First-principles data

According to DFT (PBE), fluorite-type strontium chloride (started as Pbcn) (remark: doubtful: it includes the strain energy of another functional's geometry) has an energy relative to the Pnnm phase of -18.98 meV atom⁻¹.
According to LDA (VWN), cadmium(II) chloride (CdCl₂) in Pbcn, No. 60 (remark: doubtful: it includes the strain energy of another functional's geometry) has an energy relative to the Pnnm phase of 1.48 meV atom⁻¹.
According to vdW-DF-cx, PtGe2 in P6/mmm (remark: doubtful: it includes the strain energy of another functional's geometry) has an energy relative to the Pnnm phase of 581.1 meV atom⁻¹.
At the DFT (PBEsol) level, AgAs2 in I4/mmm (remark: doubtful: it includes the strain energy of another functional's geometry) shows an energy relative to the Pnnm phase of 57.79 meV atom⁻¹.
According to LAK, InS in P63/mmc (remark: doubtful: it includes the strain energy of another functional's geometry) has an energy relative to the Pnnm phase of 290.0 meV atom⁻¹.
According to DFT (LDA), pyrite-type FeTe2 in Pa-3 has an energy relative to the Pnnm phase of 51.24 meV atom⁻¹.
According to revTPSS, cubic iron diselenide (remark: doubtful: it includes the strain energy of another functional's geometry) has an energy relative to the Pnnm phase of 11.79 meV atom⁻¹.